DFT results

| compound | case | method | mean N–H bond distance within the group prior to the kick [Å] | N-H distance at its nearest contact with the surface (before the kick) [Å] | net Bader charge on the group before the kick [e] | Bader effective charge of the struck nitrogen atom before momentum transfer [e] |
|---|---|---|---|---|---|---|
| initially bare β-Si3N4(10-10), then modified (added HF: 6.8 per nm²) | recoil ejection of NH3 from the surface, kick along the outward normal to the group NH3 as a whole, which has no covalent bonds to the surface and whose N lies 0.69 Å below the highest atom, 1.32 nm² cell at 0 K | r2SCAN meta-GGA | 1.02 | 2.09 | 0.05 | -1.29 |